Relaxed structures from a DFT study of Sb on As's site at the Ga core of the perfect 60° dislocation in GaAs (F-43m)

They can include metastable forms and reference structures, such as a clean host or a free molecule. Learned potentials proposed many of the starting structures, and made any amorphous part.

The defect in the dipole's cell (As287Ga288Sb), relaxed in r2SCAN:
576
Lattice="18.9511 -19.7375 -0.8986 22.6495 19.7375 0.508 0 0 16.0337" pbc="T T T"
As 24.801 -0.433 -0.22
Ga 26.997 0.541 -0.203
As 23.019 -3.71 0.011
Ga 18.337 -2.88 -0.002
Ga 25.328 -2.874 0.012
Ga 23.181 -6.175 0.142
As 16.101 -3.753 0.087
As 20.648 -16.86 0.212
Ga 23.028 -16.027 0.208
As 23.191 -13.561 0.237
As 25.607 -10.282 0.232
Ga 20.931 -9.454 0.224
As 20.875 -6.993 0.164
As 27.958 -6.934 0.209
Ga 16.27 -6.193 0.225
As 30.352 -3.478 0.217
Ga 16.133 -16.032 0.272
As 16.282 -13.577 0.33
Ga 25.555 -12.771 0.253
Ga 18.586 -12.739 0.268
As 18.627 -10.284 0.269
Ga 27.954 -9.451 0.273
Ga 30.306 -6.023 0.286
Ga 14.073 -9.475 0.388
As 14.014 -7.054 0.393
Ga 11.645 -3.016 0.42
As 11.137 -0.642 0.388
As 11.789 -10.282 0.514
Ga 32.89 -2.744 0.497
Ga 9.476 -6.367 0.624
As 7.162 -7.045 0.728
As 9.471 -3.985 0.747
As 40.429 -0.434 0.666
Ga 35.929 0.448 0.701
As 33.523 -0.32 0.75
As 36.472 2.874 0.842
Ga 5.17 -2.856 0.878
Ga 1.201 0.443 1.05
Ga 32.148 3.977 1.01
Ga 34.45 7.051 0.964
As 5.71 -0.44 1.075
Ga 8.135 0.329 1.069
As 8.823 2.741 1.139
As 29.91 3.115 1.143
As 32.136 6.365 1.063
As 11.316 5.997 1.25
Ga 27.561 7.085 1.244
Ga 29.815 10.286 1.167
Ga 11.357 3.446 1.264
Ga 13.652 6.917 1.326
As 13.659 9.438 1.276
As 27.522 9.503 1.261
Ga 16.002 10.268 1.349
Ga 25.331 13.591 1.342
Ga 25.433 3.767 1.422
As 18.404 6.152 1.406
As 25.308 6.207 1.359
Ga 20.709 6.984 1.402
As 20.668 9.446 1.376
Ga 22.972 10.286 1.352
As 23.026 12.742 1.381
As 16.065 12.757 1.356
Ga 18.424 13.557 1.398
As 25.502 16.042 1.422
As 14.443 -0.546 1.541
As 16.251 2.833 1.46
As 23.206 2.863 1.504
Ga 18.552 3.686 1.489
As 18.622 16.022 1.461
Ga 20.997 16.867 1.468
Ga 16.672 0.384 1.664
Ga 23.599 0.42 1.734
As 21.348 -0.443 1.75
As 28.271 -0.352 1.796
As 19.52 -3.718 2.024
Ga 21.795 -2.882 1.985
As 26.603 -3.66 2.064
Ga 14.933 -2.929 2.073
Ga 28.945 -2.776 2.126
Ga 30.268 0.91 2.073
Ga 19.543 -16.021 2.225
Ga 22.043 -12.735 2.242
As 22.096 -10.269 2.23
Ga 24.426 -9.456 2.225
As 17.422 -7.013 2.229
As 24.39 -6.98 2.162
Ga 19.7 -6.172 2.16
Ga 26.718 -6.143 2.187
As 17.207 -16.881 2.263
As 19.714 -13.563 2.265
Ga 15.186 -12.726 2.348
As 29.12 -10.326 2.296
Ga 17.486 -9.459 2.278
As 31.482 -6.904 2.317
As 15.202 -10.292 2.377
Ga 12.872 -6.262 2.415
As 12.75 -3.85 2.402
Ga 10.641 -9.517 2.542
Ga 33.856 -6.127 2.457
As 34.019 -3.64 2.511
As 10.615 -7.12 2.6
Ga 36.456 -2.861 2.573
As 36.979 -0.43 2.694
Ga 39.36 0.423 2.682
Ga 6.074 -6.205 2.757
Ga 8.46 -3.094 2.794
Ga 32.574 0.734 2.787
As 6.158 -3.774 2.857
Ga 35.469 3.793 2.865
As 35.544 6.215 2.946
As 2.272 -0.414 3.048
As 33.177 3.089 2.983
As 9.049 -0.728 3.095
Ga 4.651 0.436 3.078
As 5.207 2.863 3.108
Ga 7.655 3.617 3.138
Ga 30.998 7.12 3.09
As 30.966 9.521 3.148
Ga 28.762 3.908 3.165
As 7.761 6.109 3.163
As 28.719 6.315 3.228
Ga 10.141 6.883 3.234
As 12.666 2.702 3.306
Ga 12.491 10.306 3.263
Ga 26.392 10.312 3.281
As 26.425 12.746 3.33
Ga 13.142 0.232 3.422
As 26.596 2.92 3.42
Ga 14.986 3.632 3.421
As 14.879 6.118 3.354
As 21.88 6.163 3.412
Ga 17.205 6.965 3.397
Ga 24.155 7.019 3.365
As 17.18 9.442 3.362
As 24.11 9.466 3.35
Ga 19.508 10.265 3.381
As 19.571 12.731 3.4
Ga 21.9 13.568 3.395
Ga 24.433 16.891 3.442
As 19.761 2.859 3.519
Ga 22.034 3.707 3.491
As 22.097 16.025 3.462
As 17.891 -0.448 3.717
Ga 20.147 0.411 3.711
Ga 27.038 0.502 3.733
As 24.817 -0.431 3.776
As 23.015 -3.709 4.02
Ga 18.336 -2.881 4.006
Ga 25.32 -2.868 4.023
Ga 23.182 -6.172 4.15
As 16.1 -3.755 4.095
As 20.65 -16.859 4.221
Ga 23.029 -16.026 4.217
As 23.193 -13.559 4.246
As 25.609 -10.277 4.24
Ga 20.93 -9.453 4.232
As 20.876 -6.992 4.172
As 27.96 -6.924 4.216
Ga 16.269 -6.194 4.233
As 30.338 -3.438 4.2
Ga 16.128 -16.033 4.28
As 16.279 -13.579 4.338
Ga 25.556 -12.768 4.261
Ga 18.583 -12.74 4.276
As 18.626 -10.284 4.277
Ga 27.955 -9.444 4.28
Ga 30.301 -5.997 4.283
Ga 14.071 -9.478 4.397
As 14.013 -7.057 4.401
Ga 11.644 -3.017 4.428
As 11.137 -0.643 4.396
As 11.787 -10.286 4.522
Ga 32.878 -2.737 4.506
Ga 9.475 -6.368 4.632
As 7.162 -7.047 4.736
As 40.431 -0.435 4.677
As 33.502 -0.314 4.749
Ga 35.916 0.448 4.706
As 9.47 -3.986 4.755
As 36.465 2.871 4.85
Ga 5.17 -2.855 4.886
Ga 32.14 3.973 5.018
Ga 34.447 7.046 4.972
As 5.71 -0.44 5.083
Ga 8.136 0.329 5.077
Ga 1.202 0.443 5.059
As 8.824 2.741 5.148
As 32.133 6.361 5.071
As 29.903 3.114 5.152
Ga 27.561 7.079 5.249
Ga 29.814 10.283 5.175
Ga 11.357 3.446 5.273
As 11.316 5.997 5.259
Ga 13.652 6.916 5.335
As 13.66 9.437 5.286
As 27.522 9.499 5.267
Ga 25.442 3.75 5.416
As 18.403 6.152 5.414
As 25.311 6.195 5.361
Ga 20.708 6.985 5.41
As 20.668 9.446 5.385
Ga 16.003 10.268 5.358
Ga 22.97 10.289 5.361
As 23.026 12.744 5.39
As 16.065 12.758 5.365
Ga 18.425 13.557 5.407
Ga 25.331 13.592 5.351
As 25.503 16.043 5.43
As 14.439 -0.547 5.55
As 16.249 2.832 5.468
As 23.208 2.863 5.508
Ga 18.55 3.686 5.497
As 18.623 16.022 5.471
Ga 20.997 16.866 5.477
Ga 16.666 0.383 5.672
Ga 23.611 0.423 5.734
As 21.356 -0.44 5.753
As 28.275 -0.358 5.77
As 19.519 -3.718 6.033
Ga 21.793 -2.881 5.993
As 26.604 -3.657 6.071
Ga 14.932 -2.93 6.081
Ga 28.949 -2.772 6.131
Ga 30.266 0.908 6.076
Ga 19.541 -16.022 6.233
As 22.096 -10.269 6.238
Ga 24.426 -9.455 6.234
As 17.422 -7.013 6.237
As 24.391 -6.978 6.17
Ga 19.7 -6.172 6.168
Ga 26.717 -6.139 6.195
As 17.204 -16.881 6.27
As 19.713 -13.563 6.273
Ga 22.043 -12.734 6.25
As 29.12 -10.323 6.302
Ga 17.486 -9.459 6.286
As 31.478 -6.891 6.317
Ga 15.184 -12.727 6.356
As 15.201 -10.293 6.385
Ga 12.871 -6.263 6.423
As 12.749 -3.851 6.41
Ga 10.641 -9.519 6.549
Ga 33.855 -6.123 6.464
As 34.015 -3.636 6.517
As 10.614 -7.121 6.609
Ga 36.453 -2.86 6.581
As 36.97 -0.429 6.699
Ga 39.355 0.423 6.689
Ga 6.074 -6.205 6.764
Ga 8.46 -3.094 6.802
Ga 32.569 0.733 6.798
As 6.158 -3.775 6.865
Ga 35.465 3.792 6.874
As 33.173 3.088 6.992
As 35.542 6.214 6.954
As 9.049 -0.728 7.104
As 2.274 -0.414 7.057
Ga 4.652 0.436 7.086
As 5.208 2.863 7.117
Ga 7.655 3.618 7.146
Ga 30.997 7.119 7.098
Ga 28.759 3.909 7.174
As 7.762 6.11 7.171
As 28.718 6.316 7.236
Ga 10.141 6.885 7.242
As 30.966 9.52 7.156
As 12.667 2.701 7.315
Ga 12.489 10.313 7.267
Ga 26.393 10.31 7.287
As 26.425 12.745 7.338
Ga 13.142 0.231 7.432
As 26.594 2.92 7.424
Ga 14.987 3.631 7.43
As 14.88 6.116 7.362
As 21.88 6.163 7.418
Ga 17.206 6.964 7.405
Ga 24.156 7.017 7.366
As 17.181 9.442 7.37
As 24.11 9.464 7.355
Ga 19.508 10.265 7.389
As 19.572 12.73 7.408
Ga 21.9 13.567 7.405
As 19.761 2.859 7.524
Ga 22.034 3.707 7.496
As 22.098 16.025 7.471
Ga 24.433 16.891 7.45
As 17.889 -0.448 7.722
Ga 20.144 0.411 7.711
Ga 27.038 0.501 7.704
As 24.817 -0.43 7.778
As 23.015 -3.709 8.028
Ga 18.336 -2.881 8.015
Ga 25.319 -2.867 8.028
As 16.1 -3.755 8.103
As 20.649 -16.859 8.228
Ga 23.029 -16.026 8.224
As 25.609 -10.277 8.248
Ga 20.93 -9.453 8.24
As 20.876 -6.992 8.18
As 27.959 -6.925 8.224
Ga 16.269 -6.194 8.241
Ga 23.182 -6.173 8.158
As 30.338 -3.439 8.208
Ga 16.126 -16.033 8.287
As 16.279 -13.579 8.346
As 23.192 -13.559 8.254
Ga 25.556 -12.769 8.269
Ga 18.583 -12.74 8.284
As 18.626 -10.284 8.285
Ga 27.955 -9.445 8.288
Ga 30.302 -5.999 8.29
Ga 14.071 -9.478 8.405
As 14.013 -7.056 8.409
Ga 11.644 -3.017 8.436
As 11.136 -0.643 8.405
As 11.787 -10.286 8.531
Ga 32.878 -2.736 8.515
Ga 9.475 -6.368 8.64
As 7.162 -7.046 8.744
As 40.43 -0.435 8.682
Ga 35.912 0.448 8.715
As 9.471 -3.986 8.764
As 33.498 -0.313 8.762
Ga 5.17 -2.856 8.895
As 36.463 2.871 8.858
Ga 32.14 3.973 9.028
Ga 34.447 7.047 8.98
As 5.711 -0.441 9.092
Ga 8.136 0.329 9.086
Ga 1.202 0.443 9.066
As 32.133 6.362 9.079
As 8.824 2.741 9.156
As 29.904 3.113 9.159
Ga 29.815 10.285 9.182
Ga 11.357 3.446 9.281
As 11.316 5.997 9.266
Ga 13.653 6.915 9.341
Ga 27.563 7.08 9.258
As 13.661 9.435 9.289
As 27.523 9.5 9.275
Ga 25.435 3.762 9.414
As 18.405 6.152 9.423
As 25.309 6.203 9.364
Ga 20.71 6.984 9.418
As 20.669 9.445 9.394
Ga 16.003 10.268 9.365
Ga 22.972 10.285 9.369
As 23.027 12.741 9.399
As 16.066 12.758 9.371
Ga 18.425 13.557 9.415
Ga 25.331 13.591 9.359
As 25.503 16.042 9.439
As 16.251 2.832 9.477
As 23.206 2.864 9.513
Ga 18.552 3.686 9.505
As 18.623 16.022 9.477
Ga 20.997 16.866 9.485
As 14.443 -0.546 9.559
As 28.269 -0.361 9.737
Ga 16.671 0.384 9.681
Ga 23.591 0.42 9.728
As 21.342 -0.444 9.753
As 19.52 -3.718 10.041
Ga 21.794 -2.882 10.002
As 26.602 -3.664 10.077
Ga 14.933 -2.929 10.089
Ga 28.943 -2.781 10.137
Ga 30.258 0.903 10.082
Ga 19.542 -16.021 10.24
As 22.095 -10.27 10.246
Ga 24.425 -9.457 10.242
As 17.422 -7.013 10.245
As 24.39 -6.981 10.178
Ga 19.7 -6.172 10.176
Ga 26.718 -6.146 10.205
As 17.206 -16.881 10.277
As 19.713 -13.563 10.28
Ga 22.043 -12.735 10.259
As 29.12 -10.327 10.31
Ga 17.487 -9.458 10.294
As 31.484 -6.908 10.315
Ga 15.186 -12.726 10.364
As 15.202 -10.292 10.394
Ga 12.872 -6.261 10.431
As 12.75 -3.849 10.419
Ga 33.855 -6.126 10.47
As 34.017 -3.639 10.524
Ga 10.642 -9.516 10.558
As 10.615 -7.118 10.617
Ga 36.454 -2.861 10.587
As 36.976 -0.43 10.703
Ga 39.357 0.424 10.695
Ga 6.074 -6.206 10.773
Ga 8.461 -3.094 10.81
Ga 32.562 0.736 10.813
As 6.158 -3.775 10.874
Ga 35.465 3.793 10.883
As 33.172 3.092 11.003
As 35.544 6.216 10.963
As 9.05 -0.728 11.113
As 2.272 -0.415 11.065
Ga 4.651 0.436 11.094
As 5.207 2.862 11.125
Ga 30.999 7.123 11.107
Ga 7.655 3.617 11.154
Ga 28.769 3.908 11.182
As 7.761 6.108 11.178
As 28.721 6.316 11.245
Ga 10.141 6.883 11.249
As 30.967 9.524 11.164
As 12.667 2.702 11.323
Ga 12.491 10.304 11.271
Ga 26.394 10.309 11.296
As 26.425 12.744 11.346
Ga 13.144 0.232 11.441
As 26.587 2.95 11.421
Ga 14.987 3.633 11.438
As 14.879 6.118 11.37
As 21.882 6.162 11.427
Ga 17.206 6.965 11.414
Ga 24.159 7.012 11.378
As 17.18 9.442 11.378
As 24.112 9.461 11.365
Ga 19.508 10.264 11.398
As 19.571 12.73 11.416
Ga 21.9 13.567 11.413
As 19.764 2.858 11.534
Ga 22.036 3.706 11.503
As 22.097 16.024 11.479
Ga 24.433 16.891 11.458
Ga 26.974 0.537 11.615
As 17.896 -0.446 11.734
Ga 20.154 0.411 11.725
As 24.787 -0.44 11.765
As 23.017 -3.712 12.038
Ga 18.338 -2.879 12.023
Ga 25.325 -2.877 12.038
As 16.102 -3.752 12.112
As 20.648 -16.86 12.237
Ga 23.028 -16.028 12.233
Ga 20.93 -9.454 12.248
As 20.875 -6.993 12.188
As 27.959 -6.935 12.232
Ga 16.272 -6.191 12.249
Ga 23.181 -6.176 12.167
As 30.351 -3.486 12.202
Ga 16.131 -16.031 12.294
As 23.191 -13.561 12.262
Ga 25.555 -12.772 12.277
Ga 18.585 -12.739 12.292
As 18.626 -10.284 12.293
As 25.607 -10.282 12.256
Ga 27.954 -9.451 12.295
Ga 30.31 -6.025 12.286
As 16.282 -13.577 12.354
Ga 14.077 -9.471 12.413
As 14.016 -7.051 12.417
Ga 11.645 -3.016 12.445
As 11.137 -0.642 12.413
As 11.793 -10.275 12.539
Ga 32.879 -2.746 12.523
Ga 9.476 -6.367 12.648
As 40.429 -0.434 12.691
Ga 35.921 0.449 12.718
As 7.162 -7.046 12.753
As 9.471 -3.985 12.772
As 33.512 -0.319 12.764
Ga 5.17 -2.856 12.903
As 36.469 2.874 12.865
Ga 32.158 4.003 13.039
Ga 34.458 7.06 12.989
As 5.71 -0.441 13.1
Ga 8.136 0.329 13.094
Ga 1.2 0.443 13.075
As 32.145 6.386 13.089
As 8.823 2.741 13.164
As 29.922 3.156 13.179
Ga 29.815 10.284 13.191
Ga 11.357 3.446 13.289
As 11.316 5.997 13.275
Ga 27.563 7.079 13.267
As 13.659 9.437 13.3
As 27.523 9.499 13.284
Ga 25.438 3.748 13.439
As 18.405 6.152 13.431
As 25.313 6.193 13.378
Ga 13.652 6.917 13.351
Ga 20.71 6.984 13.427
As 20.669 9.445 13.402
Ga 16.002 10.268 13.374
Ga 22.972 10.285 13.377
As 23.027 12.741 13.407
As 16.064 12.757 13.38
Ga 18.424 13.557 13.423
Ga 25.331 13.591 13.367
As 25.503 16.042 13.447
As 16.252 2.833 13.485
As 23.206 2.862 13.525
Ga 18.553 3.686 13.514
As 18.622 16.022 13.485
Ga 20.997 16.866 13.493
As 14.444 -0.545 13.567
Ga 16.672 0.385 13.69
Ga 23.619 0.424 13.748
As 21.363 -0.44 13.77
Sb 28.28 -0.387 13.758
As 19.522 -3.716 14.05
Ga 21.796 -2.881 14.011
As 26.603 -3.698 14.091
Ga 14.934 -2.928 14.098
Ga 30.376 0.983 14.116
Ga 19.541 -16.023 14.249
As 24.379 -6.996 14.187
Ga 19.702 -6.17 14.185
Ga 26.703 -6.168 14.213
Ga 28.989 -2.911 14.17
As 17.205 -16.881 14.286
As 19.712 -13.565 14.289
Ga 22.041 -12.739 14.267
As 22.091 -10.275 14.255
As 29.119 -10.326 14.319
Ga 17.491 -9.454 14.303
Ga 24.42 -9.467 14.251
As 17.425 -7.01 14.254
As 31.478 -6.901 14.335
Ga 15.196 -12.716 14.373
As 15.207 -10.285 14.403
Ga 12.873 -6.26 14.44
As 12.751 -3.849 14.428
Ga 33.854 -6.129 14.481
As 34.02 -3.643 14.532
Ga 10.643 -9.515 14.567
As 10.616 -7.117 14.626
Ga 36.455 -2.86 14.596
As 36.974 -0.429 14.713
Ga 39.356 0.424 14.704
Ga 6.074 -6.205 14.781
Ga 8.461 -3.094 14.819
Ga 32.647 0.763 14.827
As 6.158 -3.775 14.882
Ga 35.492 3.814 14.891
As 33.206 3.121 15.008
As 35.556 6.232 14.972
As 9.049 -0.728 15.121
As 2.272 -0.414 15.073
Ga 4.651 0.436 15.103
As 5.207 2.862 15.133
Ga 30.999 7.125 15.118
Ga 7.654 3.617 15.163
Ga 28.76 3.917 15.2
As 7.761 6.108 15.187
As 30.967 9.525 15.174
As 12.667 2.702 15.331
As 28.719 6.323 15.258
Ga 10.14 6.884 15.259
Ga 12.489 10.309 15.284
Ga 26.394 10.309 15.305
Ga 13.144 0.232 15.449
Ga 14.987 3.633 15.446
As 14.879 6.119 15.379
As 21.882 6.162 15.436
Ga 17.205 6.965 15.422
Ga 24.159 7.013 15.386
As 17.179 9.442 15.387
As 24.112 9.462 15.373
Ga 19.508 10.264 15.406
As 19.571 12.73 15.425
As 26.425 12.745 15.355
Ga 21.9 13.567 15.421
As 19.764 2.858 15.543
As 26.587 2.945 15.463
Ga 22.037 3.706 15.517
As 22.097 16.025 15.487
Ga 24.432 16.891 15.467
As 17.896 -0.447 15.741
Ga 20.155 0.411 15.733
